First-principles data

Ba2SrAg3Bi4 (P-4m2) by r²SCAN+rVV10 -> main component Vzz of the EFG tensor at Ba 3.51 ×10²¹ V/m², η of the EFG at Ba 0.51, magnitude of the Ba quadrupole coupling constant 20.0 MHz, maximum barium nuclear quadrupole resonance (NQR) frequency 10.4 MHz, main component Vzz of the EFG tensor at Sr -1.92 ×10²¹ V/m², η of the EFG at Sr 0.00